## RbZn(HSeO3)2Cl [P2/c, No. 13], Rb-site vacancy
r2SCAN with HSE06 band edges results
remark: further charges may be stable
acceptor ionization energy (0/1-): 1.28 eV
(0/1-) thermodynamic transition level below the conduction band edge: 4.62 eV

## Al7BN8 [Cm, No. 8], native N interstitial, in the growth limit that most favours this defect
r2SCAN with HSE06 band edges results
remark: further charges may be stable
energy of defect formation with the Fermi level at the gap centre: 3.75 eV